| formula | system | method | result |
|---|---|---|---|
| Zn occupying Al sites at a symmetric tilt boundary in CsCl-type RuAl (Σ = 5, boundary plane (310), tilt axis [001]) | 1.18 solute atoms per nm² | DFT-r2SCAN | nearest-neighbor Zn-Al distance (shortest) 2.53 Å; nearest-neighbor Zn-Ru distance (shortest) 2.54 Å; zinc solute charge by Bader partitioning 0.11 e; Δδn (normal expansion, relative to clean GB) 0.00 Å |
| Zn substituting for Sc at the Σ5 (210)[001] symmetric tilt grain boundary in L12 Al3Sc | 0.89 solute atoms per nm² | DFT-r2SCAN | nearest-neighbor Zn-Al distance (shortest) 2.58 Å; nearest-neighbor Zn-Sc distance (shortest) 2.81 Å; Δδn (normal expansion, relative to clean GB) -0.01 Å |